formula; space group; functional; cell volume per atom [A^3/atom]
W3NiTiHf; No. 160; r2SCAN; 16.5